1. GaAlAs2:Mg (P-4m2, [Mg] = 6.8×10²⁰ cm⁻³, 6.25% of Ga sites), neutral dopants arranged periodically in an ordered alloy, fixed undoped r2SCAN cell, without spin-orbit interaction: LAK on r2SCAN geometries (remark: not checked against measurements) E_c(Γ) − E_CBM in the undoped host 0.143 eV, Δ(E_Γ − E_c) of the Γ conduction valley on doping 0.044 eV, energy of the conduction valley at 0.94 of the way from Γ to M relative to the band edge in the undoped host 0.248 eV, doping-induced change in the energy of the conduction valley at 0.94 of the way along Γ→M relative to the CBM 0.007 eV
2. GaAlAs2:Zn (P-4m2, [Zn] = 6.8×10²⁰ cm⁻³, 6.25% of Al sites), neutral dopants arranged periodically in an ordered alloy, fixed undoped r2SCAN cell, without spin-orbit interaction: TASK on r2SCAN geometries (remark: not checked against measurements) E_c(Γ) − E_CBM in the undoped host 0.160 eV, Δ(E_Γ − E_c) of the Γ conduction valley on doping -0.003 eV, energy of the conduction valley at 0.94 of the way from Γ to M relative to the band edge in the undoped host 0.352 eV, doping-induced change in the energy of the conduction valley at 0.94 of the way along Γ→M relative to the CBM 0.022 eV
3. GaAlAs2:C (P-4m2, [C] = 6.8×10²⁰ cm⁻³, 3.12% of As sites), neutral dopants arranged periodically in an ordered alloy, fixed undoped r2SCAN cell, without spin-orbit interaction: LAK on r2SCAN geometries (remark: not checked against measurements) E_c(Γ) − E_CBM in the undoped host 0.143 eV, Δ(E_Γ − E_c) of the Γ conduction valley on doping -0.059 eV, energy of the conduction valley at 0.94 of the way from Γ to M relative to the band edge in the undoped host 0.248 eV, doping-induced change in the energy of the conduction valley at 0.94 of the way along Γ→M relative to the CBM 0.036 eV